Computed values

rutile IrO2, [001] axis strained uniaxially by +2% | SCAN | density of states within about 0.2 eV of the Fermi energy: 0.472 states/eV per atom | strain energy: 7.155 meV per atom | stress along the uniaxial loading direction (positive for tension): 11.10 GPa
InLiO (P4/mmm), (110) biaxial strain, ε = -0.8% | PBE | density of states within about 0.2 eV of the Fermi energy: 0.139 states/eV per atom